Calculated properties

## Zr4C2BiAs in P-6m2, no. 187
r²SCAN results
resistivity times mean free path along worst axis: 73.6 ×10⁻¹⁶ Ω m²